Simulation summary

crystal & symmetry & system & functional & result \\
\hline
Rb2ZnCl4 & I4/mmm & on the lattice of Rb2CdCl4 & B3LYP & calculated smallest direct gap 5.231 eV \\
Cd1 Cu2 S2 Si1 Te2 & C2 & under uniaxial strain of +2% in the [001] direction, other dimensions fixed & HSE06 & mean distance to the nearest neighbour 2.360 Å; shortest distance from Si to its first shell of neighbours 2.170 Å; longest distance from Si to its first shell of neighbours 2.170 Å \\
Cs2 H6 Pd1 & Fm-3m & - & LDA & formation energy -0.39 eV per atom \\
Cu2 In3 & P-3m1 & - & r2SCAN & density 8.135 g/cm³; mean distance to the nearest neighbour 2.717 Å; lattice constant a 4.501 Å; lattice constant c 5.487 Å; mean distance from the In site to its first shell of neighbours 2.931 Å \\